NaYBe4N4 [I4/mcm] by r2SCAN+rVV10 => enthalpy of formation -1.2 eV/atom
RbPF6 [C2/c] by PBE => enthalpy of formation -2.8 eV/atom
LiMgTaO4 [Cmcm] by HSE06 => enthalpy of formation -2.7 eV/atom
Ag3Ni2F7 [C2/m] by r2SCAN+U => enthalpy of formation -1.7 eV/atom
GdFeO3-type BiNiO3 by r2SCAN => enthalpy of formation -1.1 eV/atom
SrPt2Ge2 [P4/nmm] by r2SCAN => enthalpy of formation -0.8 eV/atom
BiNi3O6 [C2/m] by r2SCAN+rVV10 => enthalpy of formation -1.1 eV/atom
Rb2MgCrF6 [I4/mmm] by r2SCAN+U => enthalpy of formation -3.2 eV/atom
HoMnC2 [Amm2] by r2SCAN => enthalpy of formation -0.4 eV/atom
Ti3HgO [Pm-3m] by PBEsol => enthalpy of formation -1.2 eV/atom
CsCdTl3 [I4mm] by r2SCAN => enthalpy of formation -0.1 eV/atom
Pb2MgTeO6 [R-3] by r2SCAN => enthalpy of formation -1.6 eV/atom